| Formula | Space group | Case | Theory | Remark | Result |
|---|---|---|---|---|---|
| rhombohedral lanthanum aluminate | - | N at the O position complexed with Mg at the Al position (NO–MgAl), in its lowest form at each charge | HSE06 | rough, as the host's stress is far from linear; the supercell may bias an open shell's anisotropy; not checked against measurements | CTL (+4/+3) referenced to the valence band edge, cell volume changed hydrostatically by -1.5% 0.082 eV; CTL (+4/+3) referenced to the valence band edge, cell volume changed hydrostatically by +1.5% 0.207 eV; ε(+4/+3) − E<sub>VBM</sub> at +2% biaxial (001) strain 0.179 eV; ε(+4/+3) − E<sub>VBM</sub> for the lowest-energy orientation under [100] uniaxial stress at -1% strain 0.028 eV; ε(+4/+3) − E<sub>VBM</sub> for the lowest-energy orientation under [100] uniaxial stress at +1% strain 0.111 eV |
| HfO2 | Pca21 | Sc on Hf's site next to Ta on Hf's site, in its lowest form at each charge | HSE06 | the supercell may bias an open shell's anisotropy; not checked against measurements | CTL (+1/0) referenced to the valence band edge, cell volume changed hydrostatically by -1.5% 0.571 eV; CTL (+1/0) referenced to the valence band edge, cell volume changed hydrostatically by +1.5% 0.593 eV; ε(+1/0) − E<sub>VBM</sub> at -2% biaxial (001) strain 0.583 eV; ε(+1/0) − E<sub>VBM</sub> at +2% biaxial (001) strain 0.587 eV; Fermi level above E<sub>V</sub> at which the stable charge state changes between +1 and 0, at -1% strain under uniaxial stress along [100] 0.577 eV; Fermi level above E<sub>V</sub> at which the stable charge state changes between +1 and 0, at +1% strain under uniaxial stress along [100] 0.587 eV |
| alpha-quartz silica | #154 | Hf at the Si position complexed with Hf at the Si position (HfSi–HfSi), in its lowest form at each charge | HSE06 | the pair may not be bound; the supercell may bias an open shell's anisotropy; depends on the cell's size; not checked against measurements | CTL (+1/0) referenced to the valence band edge, cell volume changed hydrostatically by -1.5% 0.524 eV; CTL (+1/0) referenced to the valence band edge, cell volume changed hydrostatically by +1.5% 0.374 eV; ε(+1/0) − E<sub>VBM</sub> at -2% biaxial (001) strain 0.634 eV; ε(+1/0) − E<sub>VBM</sub> at +2% biaxial (001) strain 0.244 eV; ε(+1/0) − E<sub>VBM</sub> for the lowest-energy orientation under [100] uniaxial stress at -1% strain 0.507 eV; ε(+1/0) − E<sub>VBM</sub> for the lowest-energy orientation under [100] uniaxial stress at +1% strain 0.376 eV |
| monoclinic zirconia | #14 | Cl at the O position complexed with Ca at the Zr position (ClO–CaZr), in its lowest form at each charge | HSE06 | the supercell may bias an open shell's anisotropy; unreliable, as a carrier is only weakly bound; not checked against measurements | CTL (-1/-2) referenced to the valence band edge, cell volume changed hydrostatically by -1.5% 5.143 eV; CTL (-1/-2) referenced to the valence band edge, cell volume changed hydrostatically by +1.5% 5.059 eV; ε(-1/-2) − E<sub>VBM</sub> at -2% biaxial (001) strain 5.206 eV; ε(-1/-2) − E<sub>VBM</sub> at +2% biaxial (001) strain 5.026 eV; Fermi level above E<sub>V</sub> at which the stable charge state changes between -1 and -2, at -1% strain under uniaxial stress along [100] 5.137 eV; Fermi level above E<sub>V</sub> at which the stable charge state changes between -1 and -2, at +1% strain under uniaxial stress along [100] 5.048 eV |
| bixbyite In2O3 | Ia-3 | Ga on In's site next to Mo on In's site, in its lowest form at each charge | HSE06 | the supercell may bias an open shell's anisotropy; its two charges lie on unlike sites or axes; not checked against measurements | CTL (+2/+1) referenced to the valence band edge, cell volume changed hydrostatically by -1.5% 2.420 eV; CTL (+2/+1) referenced to the valence band edge, cell volume changed hydrostatically by +1.5% 2.478 eV; defect level (+2/+1) above E<sub>v</sub> with -2% biaxial strain in the (001) plane, in the energetically preferred orientation 2.408 eV; ε(+2/+1) − E<sub>VBM</sub> for the lowest-energy orientation under [110] uniaxial stress at -1% strain 2.441 eV; ε(+2/+1) − E<sub>VBM</sub> for the lowest-energy orientation under [110] uniaxial stress at +1% strain 2.460 eV |
| aluminum nitride | - | Ti at the Al position complexed with Mg at the Al position (TiAl–MgAl), in its lowest form at each charge | HSE06 | its two charges lie on unlike sites or axes; not checked against measurements | CTL (0/-1) referenced to the valence band edge, cell volume changed hydrostatically by -1.5% 4.142 eV; CTL (0/-1) referenced to the valence band edge, cell volume changed hydrostatically by +1.5% 4.045 eV; ε(0/-1) − E<sub>VBM</sub> at -2% biaxial (001) strain 4.421 eV; ε(0/-1) − E<sub>VBM</sub> at +2% biaxial (001) strain 3.751 eV; ε(0/-1) − E<sub>VBM</sub> for the lowest-energy orientation under [100] uniaxial stress at -1% strain 4.152 eV; ε(0/-1) − E<sub>VBM</sub> for the lowest-energy orientation under [100] uniaxial stress at +1% strain 4.027 eV |
| gallium nitride | - | interstitial Li complexed with Mn at the Ga position (Li<sub>i</sub>–Mn<sub>Ga</sub>), in its lowest form at each charge | HSE06 | not checked against measurements | CTL (+1/0) referenced to the valence band edge, cell volume changed hydrostatically by -1.5% 1.179 eV; CTL (+1/0) referenced to the valence band edge, cell volume changed hydrostatically by +1.5% 1.095 eV; ε(+1/0) − E<sub>VBM</sub> at -2% biaxial (001) strain 1.200 eV; ε(+1/0) − E<sub>VBM</sub> at +2% biaxial (001) strain 1.005 eV; ε(+1/0) − E<sub>VBM</sub> for the lowest-energy orientation under [100] uniaxial stress at -1% strain 1.134 eV; ε(+1/0) − E<sub>VBM</sub> for the lowest-energy orientation under [100] uniaxial stress at +1% strain 1.128 eV |
| A-type lanthanum oxide | - | Zr at the La position complexed with Al at the La position (ZrLa–AlLa), in its lowest form at each charge | HSE06 | not checked against measurements | CTL (+1/-1) referenced to the valence band edge, cell volume changed hydrostatically by -1.5% 4.675 eV; CTL (+1/-1) referenced to the valence band edge, cell volume changed hydrostatically by +1.5% 4.647 eV; ε(+1/-1) − E<sub>VBM</sub> at -2% biaxial (001) strain 4.805 eV; ε(+1/-1) − E<sub>VBM</sub> at +2% biaxial (001) strain 4.457 eV; ε(+1/-1) − E<sub>VBM</sub> for the lowest-energy orientation under [100] uniaxial stress at -1% strain 4.631 eV; ε(+1/-1) − E<sub>VBM</sub> for the lowest-energy orientation under [100] uniaxial stress at +1% strain 4.607 eV |